compound; space group; method; remark; K0 [GPa]
orthorhombic IrBiTe; Pmn2₁; MACE-MPA-0 (machine-learned potential); -; 108
orthorhombic Fe₆Mn₅Ni; Immm; PBEsol; doubtful; 220